{"formula": "Cu4In4Se7S", "sg": "Imm2", "case": "-3.6% uniaxial strain along [010]", "xc": "DFT-HSE06", "computed Eg^dir [eV]": 0.695}
{"formula": "ordered Ba0.5Sr0.5Ca2PAs", "sg": "I4mm", "xc": "DFT-r2SCAN", "electron effective mass m* [m0]": 0.33}
{"formula": "Fe5Hg", "sg": "Cmmm", "xc": "DFT-r2SCAN", "electronic density of states near the Fermi level (within about 0.2 eV) [states/eV per atom]": 0.610, "spin polarisation in the vicinity of the Fermi level [%]": -52.17, "shear modulus (VRH average) [GPa]": 53.46, "Hill Young's modulus EH [GPa]": 143.2, "maximum site-projected spin moment [Bohr magnetons]": 3.003, "isotropic Poisson ratio (VRH)": 0.339}
{"formula": "ordered ZrSn0.5Si0.5O4", "sg": "Imm2", "xc": "DFT-r2SCAN", "orientationally averaged effective hole mass (harmonic average) [m0]": 1.726}
{"formula": "SnAsS3", "sg": "C2/m", "xc": "GW (G0W0@PBE)", "computed Eg^dir [eV]": 2.116, "median optical transition energy [eV]": 4.584}
{"formula": "LiH2I", "sg": "P21/m", "xc": "DSH", "computed electronic band gap [eV]": 7.4}
{"formula": "Pt2NiSi3", "sg": "R3m", "xc": "r²SCAN+rVV10", "electronic density of states near the Fermi level (within about 0.2 eV) [states/eV per atom]": 0.366}
{"formula": "Y4N2STeSe", "sg": "P-1", "case": "ordering with P-1 symmetry, 60% of pairs unlike", "xc": "DFT-r2SCAN", "energy relative to the ordered Cm structure [meV/atom]": 5.374}
{"formula": "CSi7", "sg": "R-3m", "xc": "DFT-r2SCAN", "electronic density of states near the Fermi level (within about 0.4 eV) [states/eV per atom]": 0.084}
{"formula": "LaCoIn6", "sg": "P4/mmm", "xc": "BEEF-vdW", "electronic density of states near the Fermi level (within about 0.2 eV) [states/eV per atom]": 0.481, "shear modulus (VRH average) [GPa]": 25.78, "Hill Young's modulus EH [GPa]": 66.33, "C11 [GPa]": 83.53, "C12 [GPa]": 40.41, "C13 [GPa]": 36.69}
{"formula": "Rb3VSeTe3", "sg": "R3m", "case": "on the lattice of Rb3NbSeTe3", "xc": "PET-OMat-S (machine-learned potential)", "C44 [GPa]": 6.61, "isotropic Poisson ratio (VRH)": 0.254, "vL (polycrystal) [km/s]": 2.139, "polycrystalline shear wave velocity [km/s]": 1.228, "Debye temperature from elastic constants [K]": 115.3}
{"formula": "CaZnTeSO8", "sg": "P3m1", "xc": "DFT-PBEsol", "electron effective mass m* [m0]": 0.46}
{"formula": "MoPd8", "sg": "I4/mmm", "case": "-1.5% (001) biaxial strain", "xc": "DFT-HSE06", "energy relative to the unstrained structure [meV/atom]": 4.862, "average of the two in-plane principal stresses (tension taken as positive) [GPa]": -3.687}
{"formula": "Hf2FeIr2NiAl2", "sg": "P-4m2", "xc": "DFT-PBEsol", "E_form [eV/atom]": -0.8}
{"formula": "ScTiP2", "sg": "R-3m", "xc": "DFT-PBEsol", "C13 [GPa]": 90.43, "C33 [GPa]": 194.6, "C44 [GPa]": 104.9, "isotropic Poisson ratio (VRH)": 0.246, "vL (polycrystal) [km/s]": 7.600, "polycrystalline shear wave velocity [km/s]": 4.410}
{"formula": "MoPt2Se5Te", "sg": "Cm", "case": "+0.75% strain applied along the [010] axis", "xc": "LAK", "computed electronic band gap [eV]": 0.3}
{"formula": "Au2Co2TeO6", "sg": "C2/m", "case": "at the lattice parameters of Ag2Co2TeO6", "xc": "r²SCAN+rVV10", "magnetization M [μ_B/atom]": 0.5}
{"formula": "bcc W", "case": "-1.5% [110] uniaxial strain, lateral dimensions fixed", "xc": "TM", "electronic density of states near the Fermi level (within about 0.2 eV) [states/eV per atom]": 0.421, "Fermi-surface average of vF [10⁵ m/s]": 8.110, "energy relative to the unstrained structure [meV/atom]": 6.851, "uniaxial stress σ (positive in tension) [GPa]": -8.999}
{"formula": "ScTa2Ga4", "sg": "I4/mmm", "case": "+1.5% (001) biaxial strain", "xc": "DFT-r2SCAN", "atomic volume [Å^3/atom]": 17}
{"formula": "ZrSeTe", "sg": "P3m1", "xc": "PET-MAD-S 1.6 (machine-learned potential)", "remark": "doubtful: it includes the strain energy of another functional's geometry", "E − E(P1) [meV/atom]": -4.77}
{"formula": "AuCu3-type USn3", "xc": "DFT-PBEsol", "remark": "not the ground state", "incompressibility [GPa]": 82}
{"formula": "TmFe2Al6Ge3", "sg": "P6/mmm", "xc": "DFT-PBE", "unit-cell parameter a [Å]": 7.885, "unit-cell parameter c [Å]": 3.776}
{"formula": "ZnIn2S2TeSe", "sg": "P1", "xc": "SevenNet-l3i5 (machine-learned potential)", "incompressibility [GPa]": 30}
{"formula": "FePt6Ni", "sg": "P4/mmm", "case": "+1.5% (001) biaxial strain", "xc": "DFT-PBEsol", "magnetization M [μ_B/atom]": 0.2}